Computed values

formula  symmetry  theory  result
Ba-Pd-Al compound BaPd3Al5  Cmcm, #63  r²SCAN  mean Bader charge (Ba) 1.30 e; mean Bader charge (Pd) -2.74 e; mean Bader charge (Al) 1.38 e
Li3SbS4  Pmn21, #31  r²SCAN  distance to the next valence band 0.00 eV
C8H7N5O2  P-1, #2  HSE  calculated band gap 3.34 eV
tantalum telluride TaTe3  P21/m, #11  r²SCAN+rVV10  states at the Fermi level per eV per atom of its element (Ta 5d) 0.30; states at the Fermi level per eV per atom of its element (Te 5s) 0.007; states at the Fermi level per eV per atom of its element (Te 5p) 0.17